1. Cl-terminated Si(100)-(2×1) (one Cl per dimer atom), etch step (*Si)2(*SiCl)SiCl → the surface without it + SiCl2(g) (SiCl2 leaving, with its neighbour's Cl; doped with As; As in place of a subsurface Si, two bonds from the site), 1.18 nm² cell: r2SCAN+rVV10 (remark: the saddle covers only part of the step) change in the slab's outward dipole per simulation cell on going from the unreacted surface to the saddle point -0.23 e Å, Hirshfeld (stockholder) charge of the reacting chlorine atom in the activated complex -0.14 e
2. MoS2 (moly disulfide), S primary knock-on atom (PKA), 2H polytype, bonded to 3 Mo, 150-atom cell at 0 K, at r2SCAN+rVV10's lattice, kicked along [-1 0.24 0.76 0.03], 38° from pointing at a bonded neighbour, on a line that passes 0.9 Å from the S atom 3.0 Å ahead: r2SCAN molecular dynamics (remark: not checked against measurements) stored energy of the relaxed damage for a recoil energy of 18.8 eV 6.01 eV, stored energy of the relaxed damage for a recoil energy of 20.6 eV 6.62 eV
3. unfunctionalized GaN(10-10), ordered monolayer of the carboxylic acid C7HF5O2 (R-COOH → RCOO* + H*, R = pentafluorophenyl, H* on a surface anion), 2.43 molecules per nm², 2 per cell: rev-vdW-DF2 (remark: not checked against measurements) ΔE_rxn per molecule (vs uncoated surface + gas, negative if favourable) -3.74 eV, reaction energy per unit area relative to the uncoated surface and gas-phase molecules (negative = favorable) -9.1 eV/nm²
4. bare rutile SnO2(110), recoil ejection of Sn from the surface, kick along the outward normal to the Sn atom, which has 5 Sn-O bonds to the surface and lies 1.59 Å below the highest atom, 1.29 nm² cell at 0 K: r2SCAN+rVV10 on r2SCAN geometries (remark: not checked against measurements) energy to remove a neutral Sn atom to infinity without relaxation 15.23 eV
5. Si–N bond-breaking reaction between NH3 and Si(NH2)3-NH2 (silicon nitride in the cluster approximation) under aqueous conditions, 3 further explicit waters, etchant at 1 mol/L, associative path: LC-ωPBE-D3(BJ)/SMD//B3LYP-D4 (remark: this method missed its lab check) Gibbs free energy of the third intermediate (adduct) relative to the separated reactants at 25 °C 55.9 kJ/mol, Gibbs energy ΔG of the post-reactive complex relative to the reactants at infinite separation (25 °C) 3.0 kJ/mol
6. reaction Ti(CH3)2Cp2* → Ti(CH2)(CH3)Cp2* + H* on Si-terminated C54-TiSi2(111) precovered with 17.6 Ti per nm², 1.82 nm² cell: r2SCAN+rVV10//rev-vdW-DF2 (remark: the same calculation in rev-vdW-DF2 missed its lab check on clean surfaces' barriers; the program warned about an electronic state) transition-state energy referenced to the vapor-phase reactant -2.77 eV
7. wurtzite ZnO with 25% Cd on the cation sublattice, (0001) film at 0% biaxial strain, one quasi-random Zn36Cd12O48 cell, single domain: r2SCAN (remark: not checked against measurements) piezoelectric tensor component e33 1.39 C m⁻², piezoelectric tensor component e31 -0.65 C m⁻², piezoelectric tensor component e15 -0.51 C m⁻², e31,f -1.46 C m⁻²
8. beta-Si3N4(0001) covered with 6.0 NH2 and 6.0 NH per square nanometre, then with 0.7 HF per square nanometre added, recoil ejection of SiF(NH2) from the surface, kick along the outward normal to the group SiF(NH2) as a whole, which has 2 Si-N bonds to the surface and whose Si lies 1.57 Å below the highest atom, 1.50 nm² cell at 0 K, one trajectory after a recoil of 13.35 eV, the departing fragment being the kicked atoms with any ligands that hung on them, less any that have broken away: r2SCAN molecular dynamics (remark: may be off, as the trajectory didn't conserve energy well) height gained by the departing fragment at t = 184.28 fs 3.51 Å, height gained by the departing fragment at t = 237.38 fs 4.01 Å
9. GaN with 4.17% cation-site Fe doping in the layered-hexagonal (h-BN-type) phase, layers held planar, stress-free, one quasi-random Ga46Fe2N48 cell: r2SCAN+rVV10 effective number of nearest neighbors of Ga 3.5, d_mean(Ga), bond length 1.937 Å, effective number of nearest neighbors of Fe 3.6, d_mean(Fe), bond length 1.965 Å, effective number of nearest neighbors of N 3.5, d_mean(N), bond length 1.938 Å
10. amorphous phase of In-Ga-Zn-O with 4:1:1 cation stoichiometry, In atom (bonded to 5 O; to 6 O without the defect; 2.17 Å from the defect) at an O vacancy (charge +2; the missing O was bonded to 4 In; nearest metals In at 2.2 Å, In at 2.4 Å, In at 2.5 Å, In at 2.7 Å and In at 3.6 Å): HSE06 on r2SCAN geometries (remark: such values missed their lab check, which had only other elements; a learned potential made the glass) ¹¹⁵In nuclear quadrupole coupling constant (C_Q) 323 MHz
11. CH2 adsorbed on Mo(110) precovered with 1.8 CH2CHCHCH2 per nm², 1.12 nm² cell: RPBE//rev-vdW-DF2 (remark: the same calculation in rev-vdW-DF2 missed its lab check on clean surfaces; the layer has a lower arrangement that the search missed) ΔE_form (ref. CH4(g) and H2(g)) 0.75 eV, ΔΔE_ads vs. clean surface (positive = weaker binding) 0.04 eV
12. one O guest atom on suspended monolayer graphene with a six-vacancy pore (one ring): RPBE-D3(0) on r2SCAN+rVV10 geometries (remark: barely checked against measurements; a lower site may be missing) binding energy at the most stable site (relative to the free atom, positive if bound) 7.29 eV, E_ads(½ O2) at the deepest site -4.40 eV, energy relative to an adatom on the pristine sheet, at its deepest site -5.47 eV